## LiGdCu2F8 in I422, no. 97
r²SCAN+U results
opposite-spin valence band edge below the VBM: 0.18 eV
energy separation between the spin-up and spin-down conduction band minima: 2.34 eV

## C4H6CuO5 in Pmn21, no. 31
r²SCAN+rVV10 results
opposite-spin valence band edge below the VBM: 0.05 eV
energy separation between the spin-up and spin-down conduction band minima: 2.45 eV

## MoP3O9 in Cc, no. 9
r²SCAN+U results
opposite-spin valence band edge below the VBM: 1.88 eV
energy separation between the spin-up and spin-down conduction band minima: 0.01 eV

## Rb3Ba2UO6 in C2/m, no. 12
r²SCAN+U results
opposite-spin valence band edge below the VBM: 1.34 eV
energy separation between the spin-up and spin-down conduction band minima: 0.01 eV

## Rb3SrNp2O9 in P3m1, no. 156
r²SCAN+U results
opposite-spin valence band edge below the VBM: 0.00 eV
energy separation between the spin-up and spin-down conduction band minima: 0.06 eV

## TlPbTiBr6 in P1, no. 1
r²SCAN+U+rVV10 results
opposite-spin valence band edge below the VBM: 0.79 eV
energy separation between the spin-up and spin-down conduction band minima: 0.57 eV

## CeP2 in Cc, no. 9
DFT (r2SCAN) results
opposite-spin valence band edge below the VBM: 0.73 eV
energy separation between the spin-up and spin-down conduction band minima: 0.02 eV

## CePmCl5 in P21/m, no. 11
r²SCAN+U results
opposite-spin valence band edge below the VBM: 3.71 eV
energy separation between the spin-up and spin-down conduction band minima: 0.17 eV

## K2Ce2VS6 in C2/m, no. 12
r²SCAN+rVV10 results
opposite-spin valence band edge below the VBM: 1.23 eV
energy separation between the spin-up and spin-down conduction band minima: 0.32 eV

## KLi2PbF8 in P-1, no. 2
DFT (r2SCAN) results
opposite-spin valence band edge below the VBM: 0.40 eV
energy separation between the spin-up and spin-down conduction band minima: 1.25 eV

## RbAmGeS4 in P21, no. 4
r²SCAN+rVV10 results
opposite-spin valence band edge below the VBM: 0.60 eV
energy separation between the spin-up and spin-down conduction band minima: 2.10 eV

## YCrWO6 in P-31c
r²SCAN+U results
opposite-spin valence band edge below the VBM: 1.29 eV
energy separation between the spin-up and spin-down conduction band minima: 0.08 eV

## K2HgPu3O12 in P-1
r²SCAN+U results
opposite-spin valence band edge below the VBM: 0.06 eV
energy separation between the spin-up and spin-down conduction band minima: 0.15 eV

## ScGaCr2O6 in R3, no. 146
r²SCAN+U results
opposite-spin valence band edge below the VBM: 1.35 eV
energy separation between the spin-up and spin-down conduction band minima: 0.52 eV

## Gd3Lu13O24 in C2
DFT (r2SCAN) results
opposite-spin valence band edge below the VBM: 0.04 eV
energy separation between the spin-up and spin-down conduction band minima: 0.00 eV

## Li4NiWO6 in C2, no. 5
r²SCAN+U results
opposite-spin valence band edge below the VBM: 0.47 eV
energy separation between the spin-up and spin-down conduction band minima: 0.05 eV